GGA-PBEsol gives CsRbKP (F-43m, No. 216) (remark: doubtful) a static relative permittivity of 26.2. r²SCAN predicts that Mg2Zn3Te5 (I-4m2, No. 119) (+0.75% [110] uniaxial strain) has a static relative permittivity of 9.2. GGA-PBEsol predicts that RbMg4As3 (P4/mmm) (remark: doubtful) has a static relative permittivity of 15.3. DFT-LDA gives Ba2H2BrI (P4mm, No. 99) a static relative permittivity of 9.7.